- Mg2HfPO6 (space group R3): SevenNet-0 (machine-learned potential) softest optical mode frequency at q = 0 (negative if unstable) 123.5 cm-1